amorphous In-Ga mixed oxide with a molar In-to-Ga ratio of 3:1, In atom (bonded to 5 O and 1 H; to 6 O without the defect; 2.17 Å from the defect) at an O vacancy holding two H (charge +2; as one H on metal and a hydroxyl; the missing O was bonded to 3 In and 1 Ga; nearest metals Ga at 2.0 Å, In at 2.1 Å, In at 2.2 Å, In at 2.4 Å and In at 3.6 Å) by LAK on r2SCAN geometries (remark: such values missed their lab check, which had only other elements; a learned potential made the glass) -> quadrupole coupling constant C_Q of ¹¹⁵In 213 MHz
amorphous phase of In-Ga-Zn-O with 1:1:4 cation stoichiometry, O atom (bonded to 3 In at 2.08 to 2.11 Å), no defects, quench #5 by LAK on r2SCAN geometries (remark: such values missed their lab check; a learned potential made the glass) -> ¹⁷O quadrupolar coupling constant C_Q 3.61 MHz
C vacancy near the interface of a SiO2 layer on 4H-SiC(1-100), 4H-SiC side of interface 2, depth 1.2 Å, site with 4 Si neighbors by HSE06 (remark: one site in one model; a metastable level; this method missed its lab check) -> Et − Ev (0/-1), a-SiO2 5.44 eV, separation between the amorphous SiO2 conduction-band edge and the 0/-1 trap level, EC − Et 2.03 eV
AlN, Co_i, -1 charge state, 1 × 10²⁰ defects per cm³, excluding phonon scattering by free carriers by PBEsol (partly with r2SCAN force constants) + T-matrix and Boltzmann transport (remark: the same calculation in r2SCAN missed its lab check on dopants that give free carriers; the defect's scattering is probably a little low; from a small supercell, whose images affect the defect strongly) -> mean phonon-defect scattering rate τ⁻¹ at 2 THz from the force-constant perturbation VK alone 0.28 ns⁻¹, mean phonon-defect scattering rate τ⁻¹ at 3 THz from the force-constant perturbation VK alone 1.6 ns⁻¹, mean phonon-defect scattering rate τ⁻¹ at 4 THz from the force-constant perturbation VK alone 5.7 ns⁻¹, mean phonon-defect scattering rate τ⁻¹ at 6 THz from the force-constant perturbation VK alone 62 ns⁻¹, mean phonon-defect scattering rate τ⁻¹ at 8 THz from the force-constant perturbation VK alone 160 ns⁻¹, mean phonon-defect scattering rate τ⁻¹ at 12 THz from the force-constant perturbation VK alone 190 ns⁻¹
beta-Ga2O3 in C2/m, Rh_Ga, charge +2, spin 1, on the Ga site with 6 O at a mean 2.00 Å, about Cs symmetry, nucleus: Ga with 4 O at 1.81 to 1.91 Å, 3.41 Å from the atom with the most spin, mean of 2 alike by r2SCAN on HSE06 geometries (remark: the isotropic part lacks core polarization; in a test radical the isotropic part was over 25% off the all-electron value) -> A_iso(⁶⁹Ga) -15.5 MHz, dipolar hyperfine coupling T(⁶⁹Ga) (A∥ = A_iso + 2T) 0.81 MHz
CaF2 in Fm-3m, Pb on Ca's site, in the growth that favours it most, with chemical potentials relative to the elements of 0 eV for Pb and -5.04 eV for Ca by r2SCAN with HSE06 band edges (remark: an unsure finite-size correction; not checked against measurements) -> defect formation energy of the -3 charge state for EF at the valence band edge 25.78 eV, defect formation energy of the -4 charge state for EF at the valence band edge 34.96 eV
(0001)-oriented α-Al2O3 with its surface hydroxylated to 15.3 bridging OH per nm², N atom (in a molecule with no bond to the surface; bonded to 2 C and Hf; one of 4 alike) of intact adsorbed Hf(NEt2)4, θ = 0.73 nm⁻² by HSE06 ΔSCF on r2SCAN+rVV10 geometries (remark: not checked against measurements) -> core-level shift of N 1s, referenced to N bonded to 2 C and Hf in isolated gas-phase Hf(NEt2)4 -0.68 eV
OH-terminated amorphous InGaZnO4 (6.9 OH nm⁻²), band of the Al-Cl stretch of Cl bonded to Al (one mode per cell) at the reacting site after the step O-AlCl2* + H2O → O-AlCl(OH)* + HCl (earlier: AlCl3 monomer binds at O-H and loses Cl as HCl), lateral cell size 1.2 nm² by r2SCAN+rVV10 (remark: one small patch, and a learned potential made the glass; noisy force constants; the product may have lower forms) -> Cartesian spring constant between the bonded atoms along the internuclear axis 13.2 eV/Å², weight of the assigned motion in the band 59 %
dissociation of adsorbed SiH2I2 into adsorbed SiH2I and adsorbed I on the Si-terminated (011) surface of IrSi (b < a < c setting) precovered with 19.1 Ir per nm², simulation cell of 1.57 nm² in the surface plane by harmonic transition-state theory on r2SCAN+rVV10//rev-vdW-DF2 (remark: the same calculation in rev-vdW-DF2 missed its lab check on clean surfaces' barriers; the surface itself rearranges; an adsorbed state may be short-lived; the saddle is mainly another motion than the bond's breaking) -> log10 of the reverse rate constant in s⁻¹ at 300 °C, per site at unit coverages -9.0
fluorinated rutile SnO2 (110) facet with 9.3 × 10¹⁴ F atoms/cm², reaction Sn* + 4 F* + 2 Hacnac(g) → Sn vacancy + SnF2(acnac)2(g) + 2 HF(g) (acnac = 4-iminopent-2-en-2-olate) at a top Sn atom (originally bonded to 5 O and 1 F), lateral cell area of 1.29 nm² by HSE06-D3(BJ)//r2SCAN+rVV10 (remark: r2SCAN+rVV10 missed its lab check on which materials etch; sensitive to the slab's thickness) -> total reaction energy per atom removed 4.68 eV
SiHCl2–H bond-breaking step SiH2Cl2* → SiHCl2* + H* on Si-terminated NbSi2(10-12) with 7.8 CH3O nm⁻² preadsorbed, simulation cell of 1.53 nm² in the surface plane by harmonic transition-state theory on optB88-vdW//rev-vdW-DF2 (remark: the same calculation in rev-vdW-DF2 missed its lab check on clean surfaces' barriers; the surface itself rearranges; the saddle has no imaginary mode on a rigid slab; the layer rearranges into a higher form than its reference, and a lower one may exist) -> log10 of the reverse rate constant in s⁻¹ at 300 °C, per site at unit coverages 5.8
amorphous In-Ga mixed oxide with a molar In-to-Ga ratio of 1:2, O atom (bonded to 1 In and 2 Ga; 3.05 Å from the defect) at an O vacancy holding two H (charge 0; as two H on metals; the missing O was bonded to 2 Ga; nearest metals Ga at 1.7 Å, Ga at 1.9 Å, Ga at 2.6 Å, In at 3.4 Å and In at 3.5 Å) by LAK on r2SCAN geometries (remark: such values missed their lab check; a learned potential made the glass; includes a lasting rearrangement of the glass) -> ¹⁷O quadrupolar coupling constant C_Q 4.73 MHz
molecular H2 trapped interstitially in an amorphous In/Ga/Zn oxide, In:Ga:Zn = 5:1:3, mean over sites beside voids by HSE06 + transition-state theory with r2SCAN prefactors (remark: a learned potential made the glass; not checked against measurements) -> log10 of the lowest-barrier hop's rate per second, charge 0, H2 moving to another site, at 100 °C -2.4, log10 of the lowest-barrier hop's rate per second, charge 0, H2 moving to another site, at 250 °C 1.8, log10 of the lowest-barrier hop's rate per second, charge 0, H2 moving to another site, at 400 °C 4.1
AlAs, O_As–Va_Al, charge 0, C3v symmetry, local vibrational mode: the 3rd highest of 5, mostly of atoms other than the defect's O, 2-fold degenerate, in a phonon gap by r2SCAN (remark: the ground state's spin is unsure) -> fraction of the mode's kinetic energy on an Al atom 1.92 Å from the defect's O (largest fraction among 3 such atoms) 0.12, kinetic energy distribution (KED) fraction for the 2nd most contributing of 3 Al atoms located 1.92 Å from the defect O 0.11, fraction of the mode's kinetic energy on an Al atom 1.92 Å from the defect's O (3rd largest fraction among 3 such atoms) 0.11, normalized kinetic energy distribution (KED) weight of the Al atom contributing most to the mode out of 4 nearby 0.06, squared amplitude of the normalised mass-weighted eigenvector on a nearby Al atom (2nd largest value among 4 such atoms) 0.05, fractional contribution of a nearby aluminum atom to the kinetic energy of the mode (3rd highest of 4 such contributions) 0.04
amorphous SiO2 of ordinary density, built by bond switching, reaction Si-O + H2 → Si-H + H-O of one molecule with one Si-O bond, at one 1.62 Å bond picked for a low transition state, with the attacked Si bonded to 4 O, and the leaving O to 2 Si at an angle of 122° to the bond by r2SCAN on r2SCAN+rVV10 geometries (remark: the same calculation in r2SCAN+rVV10 missed its lab check on reaction energies; the glass is a bond-switching model; the attacked bond doesn't fully break) -> reaction energy relative to the gas-phase molecule and the pristine glass (negative = exothermic) 1.12 eV
acid hydrolysis of the Si–O bond in the low-k organosilicate cluster model Si(OSiH3)2(CH3)-OSiH3 by aqueous H3O⁺, explicit solvation by 3 further H2O, 1 mol dm⁻³ etchant, associative mechanism as an alternative to the lowest route found by r2SCAN-D4/SMD//B3LYP-D4 (remark: this method missed its lab check; probably too high, as the hydronium must stay beside the bond) -> ΔG‡ at 25 °C (maximum rise in G from the reactants or any prior minimum) 98.1 kJ/mol